Task: estimate the r²SCAN with HSE06 band edges result for titanium on the aluminum site in zinc-blende aluminum phosphide (remark: this method missed its lab check).
Answer: maximum stable charge state, q_max 1 e

Q: What does DD-RSH-CAM give for phosphorus on the silicon site in 4H-silicon carbide (Wyckoff 2a site, 4-fold coordinated by C, mean neighbour distance 1.88 Å) (remark: this method missed its lab check)?
A: The maximum stable charge state, q_max is 1 e and the lowest thermodynamically stable charge state is 0.00 e.

Q: What does DD-RSH-CAM give for La on C's site in C [Fd-3m] (remark: a charge may not be stable; this method missed its lab check)?
A: The maximum stable charge state, q_max is 2 e.

Q: What does r²SCAN with HSE06 band edges give for Se on As's site in zinc-blende GaAs [F-43m] (remark: this method missed its lab check)?
A: The maximum stable charge state, q_max is 1 e and the lowest thermodynamically stable charge state is 0.00 e.

Q: What does HSE06 hybrid DFT give for vanadium on the aluminum site in aluminum nitride (remark: this method missed its lab check)?
A: The maximum stable charge state, q_max is 2 e and the lowest thermodynamically stable charge state is -1 e.

Q: What does r²SCAN+rVV10 with HSE06 band edges give for zirconium on the molybdenum site in molybdenite (molybdenum disulfide) [P6₃/mmc]?
A: The maximum stable charge state, q_max is 0.00 e and the lowest thermodynamically stable charge state is -2 e.

Task: estimate the DD-RSH-CAM result for Co on Al's site in ScAl7N8 [Cm] (an ordered alloy, on the 2a site with 4 N neighbours at a mean 1.91 Å) (remark: the carriers may be the host's own; a charge may not be stable; this method missed its lab check).
Answer: maximum stable charge state, q_max 4 e

Task: estimate the HSE06 hybrid DFT result for phosphorus on the oxygen site in ordered Hf₀.₅Zr₀.₅O₂ [P1̄] (at the 2i position of the ordered alloy, a site surrounded by 1 Hf, 2 Zr and 1 O atoms at 2.20 Å on average) (remark: a further charge may be stable; not checked against measurements).
Answer: maximum stable charge state, q_max 5 e and lowest thermodynamically stable charge state -1 e

Q: What does DD-RSH-CAM give for aluminum at an interstitial site in beta-silicon nitride (remark: a lower state may be missing; a further charge may be stable; this method missed its lab check)?
A: The maximum stable charge state, q_max is 3 e.

Q: What does HSE06 hybrid DFT give for silicon on the selenium site in γ-indium monoselenide [R3m] (Wyckoff 3a site, 3-fold coordinated by In, mean neighbour distance 2.65 Å) (remark: a further charge may be stable)?
A: The maximum stable charge state, q_max is 0.00 e and the lowest thermodynamically stable charge state is -1 e.

Task: estimate the HSE06 hybrid DFT result for boron at an interstitial site in ordered In₀.₁₂₅Al₀.₈₇₅N [Cm] (ordered phase of the alloy) (remark: a lower state may be missing; this method missed its lab check).
Answer: maximum stable charge state, q_max 3 e and lowest thermodynamically stable charge state -1 e

Q: What does HSE06 hybrid DFT give for Sb on W's site in 2H-WS2 [P63/mmc] (remark: this method missed its lab check)?
A: The maximum stable charge state, q_max is 0.00 e.

Task: estimate the HSE06 hybrid DFT result for arsenic at an interstitial site in sinoite (disilicon dinitride oxide) (remark: a lower state may be missing; a further charge may be stable; this method missed its lab check).
Answer: maximum stable charge state, q_max 3 e and lowest thermodynamically stable charge state -3 e

Q: What does HSE06 hybrid DFT give for cobalt on the gallium site in gallium phosphide (remark: this method missed its lab check)?
A: The maximum stable charge state, q_max is 0.00 e.

Task: estimate the HSE06 hybrid DFT result for gold on the aluminum site in CuAu-ordered Ga₀.₅Al₀.₅As (ordered phase of the alloy).
Answer: maximum stable charge state, q_max 1 e and lowest thermodynamically stable charge state -2 e

Q: What does HSE06 hybrid DFT give for arsenic on the tungsten site in 2H-tungsten diselenide (remark: a further charge may be stable; this method missed its lab check)?
A: The maximum stable charge state, q_max is 0.00 e.

Q: What does HSE06 hybrid DFT give for hafnium on the zirconium site in ferroelectric orthorhombic zirconia (remark: the carriers may be the host's own; a charge may not be stable)?
A: The maximum stable charge state, q_max is 2 e.

Q: What does DD-RSH-CAM give for bromine on the arsenic site in indium arsenide (remark: this method missed its lab check)?
A: The maximum stable charge state, q_max is 2 e and the lowest thermodynamically stable charge state is 0.00 e.

Q: What does HSE06 hybrid DFT give for interstitial Li in cubic La2O3 [Ia-3] (remark: a lower state may be missing; this method missed its lab check)?
A: The maximum stable charge state, q_max is 1 e and the lowest thermodynamically stable charge state is 0.00 e.

Q: What does DD-RSH-CAM give for tin on the germanium site in cristobalite-like germanium diselenide [I4̄2d]?
A: The maximum stable charge state, q_max is 0.00 e and the lowest thermodynamically stable charge state is -2 e.

Task: estimate the r²SCAN with HSE06 band edges result for arsenic on the oxygen site in normal spinel magnesium aluminate (remark: a further charge may be stable; this method missed its lab check).
Answer: maximum stable charge state, q_max 3 e and lowest thermodynamically stable charge state -1 e

Q: What does DD-RSH-CAM give for nitrogen at an interstitial site in α-germanium selenide [Pnma] (remark: a lower state may be missing; a further charge may be stable; this method missed its lab check)?
A: The maximum stable charge state, q_max is 1 e.

Q: What does r²SCAN with HSE06 band edges give for bismuth on the aluminum site in aluminum arsenide?
A: The maximum stable charge state, q_max is 2 e and the lowest thermodynamically stable charge state is 0.00 e.

Q: What does HSE06 hybrid DFT give for rhenium on the boron site in h-boron nitride?
A: The maximum stable charge state, q_max is 2 e.

Q: What does HSE06 hybrid DFT give for germanium on the antimony site in indium antimonide (remark: this method missed its lab check)?
A: The maximum stable charge state, q_max is 0.00 e and the lowest thermodynamically stable charge state is -1 e.

Task: estimate the DD-RSH-CAM result for tungsten on the gallium site in indium gallium zinc oxide [R3m] (remark: a further charge may be stable).
Answer: maximum stable charge state, q_max 3 e and lowest thermodynamically stable charge state 0.00 e

Q: What does r²SCAN with HSE06 band edges give for indium on the dysprosium site in C-type dysprosium oxide (Wyckoff 8a site, 6-fold coordinated by O, mean neighbour distance 2.28 Å)?
A: The maximum stable charge state, q_max is 0.00 e and the lowest thermodynamically stable charge state is -2 e.

Q: What does DD-RSH-CAM give for Br on O's site in beta-Ga2O3 [C2/m] (on the 4i site with 3 Ga neighbours at a mean 1.91 Å) (remark: the carriers may be the host's own; a charge may not be stable; a further charge may be stable; this method missed its lab check)?
A: The maximum stable charge state, q_max is 2 e.

Q: What does r²SCAN with HSE06 band edges give for cobalt on the boron site in cubic boron arsenide (remark: this method missed its lab check)?
A: The maximum stable charge state, q_max is 1 e and the lowest thermodynamically stable charge state is -1 e.

Q: What does r²SCAN+rVV10 with HSE06 band edges give for chlorine at an interstitial site in 2H-molybdenum ditelluride (remark: a lower state may be missing)?
A: The maximum stable charge state, q_max is 1 e and the lowest thermodynamically stable charge state is -1 e.

Q: What does DD-RSH-CAM give for cobalt at an interstitial site in boron carbide [Cm] (remark: a lower state may be missing; this method missed its lab check)?
A: The maximum stable charge state, q_max is 2 e and the lowest thermodynamically stable charge state is -1 e.

Q: What does HSE06 hybrid DFT give for indium on the antimony site in orthorhombic antimony selenide (substitutional on Wyckoff letter c (multiplicity 4), selenium coordination number 5, mean neighbour distance 2.84 Å) (remark: a further charge may be stable; a charge may not be stable)?
A: The maximum stable charge state, q_max is 0.00 e.